formula & symmetry & case & method & remark & surface energy [J/m^2] \\
\hline
CsRbFCl(110) surface & P4mm, No. 99 & film 12.6 angstroms in thickness & r2SCAN & doubtful: it includes the strain energy of another functional's geometry & 0.10 \\